Task: estimate the PBEsol+U+V (U and V by linear response) result for As2Cs2V (space group Ibam) (element: V).
Answer: highest PBEsol+U+V on-site magnetic moment 1.93 μB

Task: estimate the PBEsol+U+V (U and V by linear response) result for Mg4Ni2PtO8 (space group I4/mmm) (element: Ni).
Answer: highest PBEsol+U+V on-site magnetic moment 1.67 μB